Calculated properties

- Cu2O (space group Pn-3m), Ca on Cu's site: HSE06 (remark: spin-orbit coupling matters here, and is left out; a less sure level; may be too deep; this method missed its lab check) E(+/0) - E_VBM 1.69 eV, E_CBM - E(+/0) 0.34 eV
- β-trisilicon tetranitride, Bi on the Si site (Bi_Si): HSE06 (remark: spin-orbit coupling matters here, and is left out; a charge may not be stable; the host's gap may be too narrow; this method missed its lab check) E(-/2-) - E_VBM 4.85 eV, E_CBM - E(-/2-) 0.91 eV, E(2-/3-) - E_VBM 5.07 eV, E_CBM - E(2-/3-) 0.70 eV
- Cu_W in free-standing monolayer 2H-WS2: dielectric-dependent range-separated hybrid r2SCAN (remark: such values missed their lab check) E(-/2-) - E_VBM 2.83 eV, E_CBM - E(-/2-) 0.10 eV, (-1/-2) charge transition level relative to the vacuum level -3.60 eV
- Ga_i in amorphous Al2O3, mean over cells' lowest sites: r2SCAN (remark: not checked against measurements; a learned potential made the glass) E(3+/+) - E_VBM 1.80 eV